Calculated properties

Task: estimate the ωB97M-V/SMD//B3LYP-D4 result for the splitting of Zr(OH)F2-OZr(OH)3 (ZrO2 model cluster) at the Zr–O bond by H2O2 (its O–O bond remaining unbroken) under aqueous conditions (3 added explicit waters, c(etchant) = 1 mol/L, via initial addition of the new group to the metal) (remark: this method missed its lab check; includes the metal's uptake of water; the metal may hold too few waters; forms with a further bridge, which can be much lower, were left out).
Answer: ΔE_elec of the reactant complex vs. separated reactants -149.8 kJ/mol, electronic energy of the first transition state (Zr-O bond formation) relative to the separated reactants -141.4 kJ/mol, electronic energy of the 1st intermediate (target bond intact, non-water ligand added to the metal) minus the sum of the electronic energies of the isolated reactants -158.2 kJ/mol, ΔE_elec of the H-transfer transition state TS2 vs. separated reactants -156.0 kJ/mol, relative electronic energy of intermediate 2 with the bond uncleaved and a new ligand other than water at the metal center (separated reactants = 0) -181.8 kJ/mol and ΔE(TS3) vs. separated reactants (2 H transfers) -122.3 kJ/mol

Task: estimate the r2SCAN-D4//ωB97X-D3(BJ) result for the gas-phase ion-pair formation e⁻ + Nb(NMe2)2 → Nb(NMe2)⁻ + NMe2⁺ (rearranged) + e⁻ (remark: not checked against measurements).
Answer: Eth (thermochemical, 0 K) 9.02 eV

Task: estimate the r2SCAN + transition-state theory result for interstitial H in amorphous SnO2 (156-atom sample no. 4) (remark: a learned potential made the glass; the activation energy is too high, to judge by measurements on In-Ga-Zn oxides).
Answer: log10 of the defect diffusion coefficient in cm²/s for charge state +1 at 100 °C -17.8, log10 of the defect diffusion coefficient in cm²/s for charge state +1 at 200 °C -14.3, log10 of the defect diffusion coefficient in cm²/s for charge state +1 at 300 °C -12.0 and log10 of the defect diffusion coefficient in cm²/s for charge state +1 at 400 °C -10.5

Task: estimate the r2SCAN on r2SCAN+rVV10 geometries result for a freestanding Hf0.5Zr0.5O2 membrane with (100) faces and 6 cation layers, derived from the polar oIII polymorph (Pca2_1) (polarization along c, layer-ordered Hf/Zr, 1×2 surface cell, clean faces, 1 Ca on Hf sites and 1 O vacancy per 51 Å², dopants in the second cation layer on the side whose vacuum level was lower in the undoped film) (remark: the same calculation in r2SCAN+rVV10 missed its lab check; includes a move of the O vacancy to the surface; the doped film is only metastable with the dopants in the middle; includes a rearrangement of a face with the dopants in the middle).
Answer: segregation energy of Ca from the film's middle, negative if favorable -0.522 eV per Ca

Q: What does LAK on r2SCAN geometries give for a Ga atom (bonded to 5 O at 1.79 to 2.13 Å) in amorphous Ga2O3 (defect-free, quenched sample 7) (remark: such values missed their lab check; a learned potential made the glass)?
A: The NQCC C_Q for Ga-71 is -33.0 MHz.

Q: What does r²SCAN give for Ge on the Y site complexed with an O vacancy defect in cubic yttria (#206) (q = -3, 6-fold coordinated Y site, host Y–O bond lengths 2.25–2.33 Å)?
A: The Bader charge on a single Y atom at 3.5 Å from the defect centre is 2.14 e, the Bader charge on a single Y atom at 3.6 Å from the defect centre is 2.15 e, the Bader charge on a single O atom at 3.6 Å from the defect centre is -1.49 e, the average net Bader charge of 2 oxygen atoms at a distance of 3.7 Å from the defect centre is -1.48 e, the average net Bader charge of 3 oxygen atoms at a distance of 3.9 Å from the defect centre is -1.45 e and the Bader charge on a single Y atom at 4.0 Å from the defect centre is 2.20 e.

Task: estimate the r2SCAN+rVV10 result for the reaction HF(g) → HF(surface, split or whole) on surface obtained by adsorbing 1.6 HF per nm² on the bare (001) face of anatase TiO2 (lateral cell area of 1.28 nm²) (remark: not checked against measurements; a rebuilt layer, which a real surface needn't reach; the starting surface has a lower form).
Answer: mean reaction energy between 0.8 nm⁻² and this coverage -2.57 eV

Task: estimate the G0W0@ωB97X-D3(BJ)//ωB97X-D3(BJ) result for gaseous MoH (name: molybdenum monohydride) (remark: not checked against measurements).
Answer: ionisation energy of occupied level 1, counted from the highest, degenerate levels grouped 7.6 eV, ionisation energy of occupied level 2, counted from the highest, degenerate levels grouped 8.5 eV, ionisation energy of occupied level 3, counted from the highest, degenerate levels grouped 9.9 eV and ionisation energy of occupied level 4, counted from the highest, degenerate levels grouped 10.5 eV

Q: What does HSE06 at r2SCAN's lattice give for N on the O site complexed with N on the O site in C-type scandia (q = +3, point group C1)?
A: The N-N bond distance at the defect site is 1.167 Å.

Q: What does GGA-PBEsol give for Mg on W sites at the (211) twin boundary in C11b WSi2 (0.85 nm² per solute atom) (remark: not checked against measurements)?
A: The effect of solute on work of separation, per solute atom, Rice-Wang (positive = cohesion-enhancing, negative = embrittling), ground-state solute site on either fracture surface is -2.12 eV.

Q: What does r2SCAN+rVV10 give for a single H atom on a freestanding 1H-MoS2 monolayer with one S vacancy in the top surface (arriving from the lower side, at its landing site)?
A: The magnitude of the largest atomic moment opposing the main one, in its PAW sphere is 0.19 μB and the maximum local moment magnitude, PAW-sphere integrated is 0.53 μB.

Q: What does detailed balance with unit sticking on r2SCAN+rVV10//rev-vdW-DF2 give for ZrCl3 on Al-terminated ZrAl3(110) with the ZrAl₃-type (D0₂₃) structure (remark: the same calculation in rev-vdW-DF2 missed its lab check on binding energies)?
A: The lg(k_des/s⁻¹) at T = 200 °C is -12.7, the lg(k_des/s⁻¹) at T = 300 °C is -7.5 and the lg(k_des/s⁻¹) at T = 400 °C is -3.8.

Q: What does RPBE + harmonic transition-state theory on rescaled r2SCAN geometries and vibrations give for diffusion of interstitial C in AlMo3 (#223) (remark: not checked against measurements)?
A: The log₁₀ D (D in m²/s) at 100 °C is -14.9, the log₁₀ D (D in m²/s) at 400 °C is -11.3, the log₁₀ D (D in m²/s) at 800 °C is -9.6, the diffusion activation energy Q (from the slope of the Arrhenius plot at 400 °C) is 0.60 eV and the common logarithm of the diffusion frequency factor D₀ in m²/s at 400 °C is -6.9.

Task: estimate the r²SCAN result for Ge on the C site in niobium monocarbide (NbC) (#225) (chemical potentials bounded by the elemental phases or spontaneous vacancy formation, competing compounds not considered) (remark: not checked against measurements).
Answer: defect formation energy of dissolved Ge, Nb-rich chemical potentials, bulk Ge reference 3.66 eV and defect formation energy of dissolved Ge, C-rich chemical potentials, bulk Ge reference 3.73 eV

Task: estimate the r2SCAN+rVV10 result for a freestanding HfO2 membrane with (011) faces and 4 cation layers, derived from the polar oIII polymorph (Pca2_1) (polar along c, F⁻ addition (positive face) paired with O-to-F exchange (negative face), 1 of each per cell, in-plane area 37 Å²) (remark: not checked against measurements; the bare film is only metastable).
Answer: per-pair energy of placing charges on the bare film's surfaces by reaction with HF and elimination of H2O (negative means energetically favourable) -4.463 eV and IP − IP_bare (each from the bulk valence band edge and averaged over both faces) 1.06 eV

Q: What does r2SCAN-D4/SMD//B3LYP-D4 with 12 explicit outer waters give for the aqueous half-reaction [TeO2(OH)4]²⁻ + 2 H⁺ + 2 e⁻ → [TeO3]²⁻ + 3 H2O (remark: the method's mean absolute error on like measurements is 0.30 V)?
A: The E°_red (vs. SHE) is 0.87 V.

Q: What does LC-ωPBE-D3(BJ)/SMD//B3LYP-D4 give for aqueous OH⁻ attack on the Si-H bond of the H-rich nitride or polysilazane model cluster SiH2(NH2)-H (3 additional explicit water molecules, 1 M etchant, associative mechanism) (remark: this method missed its lab check)?
A: The Gibbs free energy of the third intermediate (adduct) relative to the separated reactants at 25 °C is 15.6 kJ/mol, the G(TS4) − G(separated reactants) for Si-H cleavage at 25 °C is 44.8 kJ/mol, the fourth-intermediate Gibbs energy measured from the separated reactants, with the bond broken and a new group on the center, 25 °C is 15.8 kJ/mol, the Gibbs energy of the fifth transition state relative to the separated reactants (Si-N breaks and 2 H transfers, 25 °C) is 22.8 kJ/mol and the Gibbs energy ΔG of the post-reactive complex relative to the reactants at infinite separation (25 °C) is -71.4 kJ/mol.

Q: What does optB88-vdW on rev-vdW-DF2 geometries give for an ordered monolayer of the thiol C10H5F17S (R-SH → RS* + ½ H2, R = 1H,1H,2H,2H-perfluorodecyl) on bare Ti(0001) surface (Γ = 2.25 molecules nm⁻², 1/cell) (remark: this kind of calculation missed its lab check; r2SCAN+rVV10's magnetism here may be an artefact; such changes were mostly too negative; noisy by about 0.05 eV; without spin, though the layer may be magnetic)?
A: The WF shift vs. uncoated substrate is -0.77 eV.

Q: What does ωB97M-V//r2SCAN+rVV10 give for the reaction Si2H6(g) → SiH3* + SiH3* (dissociative adsorption; SiH3 goes to the Ga atom and SiH3 to the As atom) at two top atoms that face each other across a trough (bare Ga and bare As) on clean GaAs(110) (1.35 nm² cell) (remark: not checked against measurements)?
A: The adsorption energy prior to reaction, negative for binding is -0.68 eV and the overall reaction energy, from the separated reactants to the product is -0.45 eV.

Task: estimate the one-shot HSE06 on r2SCAN+rVV10 orbitals and geometries result for a free-standing (100)-cut slab of CaF₂-type CeO2 (Fm-3m) containing 4 cation planes (adsorbate-free) (remark: not checked against measurements; one-shot gaps come out too wide in this compound; the k-mesh can miss a band edge).
Answer: EA (average of both surfaces) 3.50 eV and theoretical band gap (counting any surface states) 4.19 eV

Q: What does PBEsol ΔSCF on r2SCAN+rVV10 geometries give for an F atom (bonded to Ti) of intact adsorbed TiF4 on clean Ru(0001) surface (adsorbate coverage of 0.99 per nm²) (remark: not checked against measurements)?
A: The F 1s binding energy shift relative to F bonded to Ti in gas-phase TiF4 (work function of the adsorbate-free surface added) is -3.77 eV.

Q: What does harmonic transition-state theory on r2SCAN+rVV10//rev-vdW-DF2 give for BH3* dissociation into BH2* + H* on the Ir(111) surface at an acac coverage of 3.1 nm⁻² (1.61 nm² cell, acac: acetylacetonate) (remark: the same calculation in rev-vdW-DF2 missed its lab check on clean surfaces' barriers; an adsorbed state may be short-lived; the layer has a lower arrangement that the search missed; the search may have missed a lower arrangement of the layer; no saddle was found on the path; further bonds break past the saddle)?
A: The log₁₀ of the forward rate constant kf (s⁻¹) at 200 °C is 10.6, the log₁₀ of the forward rate constant kf (s⁻¹) at 300 °C is 11.1 and the log₁₀ of the forward rate constant kf (s⁻¹) at 400 °C is 11.6.

Task: estimate the PBEsol on HSE06 geometries result for C on the O site complexed with Ta on the Hf site in HZO (HfZrO4) (#7) (polar orthorhombic phase, Hf and Zr in alternate (001) planes, charge 0, spin 1/2, on the O site with 2 Hf and 1 Zr at a mean 2.11 Å, about C1 symmetry, nucleus: Ta with 1 C at 1.97 Å and 6 O at 2.04 to 2.26 Å, part of the defect, 1.97 Å from the atom with the most spin) (remark: this charge is never the stable one).
Answer: atomic spin population (Voronoi partitioning) 0.074 electrons

Q: What does HSE give for N on the O site in alpha-quartz germania (total magnetic moment 1 μB for q = 0 and 0 μB for q = -1) (remark: such values missed their lab check)?
A: The free-to-bound emission linewidth at 0 K (electron capture in charge state 0) is 0.54 eV and the luminescence band width at 0 K for capture of a hole by the defect with charge -1 is 0.54 eV.

Q: What does B3LYP-D4/C-PCM give for the fourth transition state in the aqueous cleavage of the Si-O bond of Si(OSiH3)F2-OSiH3 (a cluster model of SiO2) by F⁻ (2 further explicit waters, etchant at 1 mol/L, associative path; at this point: Si-O breaks)?
A: The Si(central)–O(leaving) bond length is 2.453 Å and the magnitude of the imaginary vibrational frequency is 46 cm^-1.

Q: What does LAK on r2SCAN geometries give for an In atom (bonded to 6 O at 2.07 to 2.50 Å) in amorphous oxide of In and Ga in the atomic ratio 3:1 (quenched structure 7, no defects) (remark: such values missed their lab check, which had only other elements; a learned potential made the glass)?
A: The ¹¹⁵In NQCC (C_Q) is 252 MHz.

Task: estimate the ωB97M-V/SMD//B3LYP-D4 result for the aqueous Si(SiH3)3–Br + H3O⁺ acid hydrolysis reaction (Si–Br cleavage, cluster model of Si following a halogen etch) (1 extra explicit H2O, 1 M etchant, associative mechanism) (remark: this method missed its lab check; no saddle was found, so a constrained structure stands in for it; with so few waters the separated reactants lie too high, so the etchant seems too reactive).
Answer: free energy of the Si–O bond-forming transition state TS1 relative to the isolated reactants at 25 °C 82.5 kJ/mol and Gibbs energy at 25 °C of the second transition state, where the silicon–bromine bond breaks, referenced to infinitely separated reactants 116.0 kJ/mol

Q: What does HSE give for Ru on Al's site in wurtzite AlN (P63mc) (charge 0, spin 1/2, about C1 symmetry, nucleus: N with 3 Al at 1.84 to 1.88 Å and 1 Ru at 2.02 Å, 2.02 Å from the atom with the most spin, the higher in isotropic coupling's size of 2 such)?
A: The p contribution to the site's PAW-sphere spin magnetisation is 0.035 electrons.

Q: What does HSE give for a threefold-coordinated Si defect (bonded to three Si) to which O is added, near the interface of Al2O3 on (001)-oriented Si (0.9 Å beneath the top (001) surface of Si in contact with Al2O3, interface 1) (remark: one site in one model; shallow levels aren't counted; a lower structure may be missing; the passivant also bonds to other atoms)?
A: The equilibrium charge state for any Fermi level position in the Si gap is -1 e.

Task: estimate the result of a mean-field microkinetic model on RPBE//rev-vdW-DF2 (worse than guessing on published processes) for thermal ALD of MoSi2 on Mo/Si-terminated tetragonal MoSi2(110) from MoF5, then SiH3Cl (doses: 10 Pa for 2 s then 100 Pa for 10 s, with 5 s purges) (remark: this model missed its lab check; growth from the precursor alone may be false; some by-products' volatility is assumed; self-limited growth; the amount may depend on the film's assumed reach).
Answer: net Mo atom uptake per ALD cycle at 300 °C 0.41 atoms/nm², net Si atom uptake per ALD cycle at 300 °C 0.82 atoms/nm², net Mo atom uptake per ALD cycle at 400 °C 2.9 atoms/nm² and net Si atom uptake per ALD cycle at 400 °C 5.8 atoms/nm²

Q: What does binary-encounter-Bethe (BEB) theory on G0W0 levels//ωB97X-D3(BJ) give for gaseous AsMe3 (name: trimethylarsine) (remark: not checked against measurements)?
A: The total ionisation cross section σ_ion for 70 eV electrons is 14.2 Å², the total ionisation cross section σ_ion for 100 eV electrons is 13.4 Å², the total ionisation cross section σ_ion for 200 eV electrons is 10.3 Å², the total ionisation cross section σ_ion for 500 eV electrons is 5.83 Å² and the total ionisation cross section σ_ion for 1000 eV electrons is 3.48 Å².

Q: What does LAK on r2SCAN geometries give for CdTe (F-43m) with I on 3.12% of the Te sites (4.5×10²⁰ cm⁻³) (periodic array of neutral dopants, at the undoped r2SCAN+rVV10 lattice, no spin-orbit coupling) (remark: the same calculation in HSE06 missed its lab check; the sampled k-points may miss some valleys)?
A: The blue shift of the absorption edge of the undoped host at the same electron concentration in jellium is 1.075 eV, the optical effective mass for the same electron doping modelled by a uniform neutralising background instead of dopants is 0.356 mₑ and the unscreened ωp of the jellium-compensated pristine host at equal electron concentration is 1.32 eV.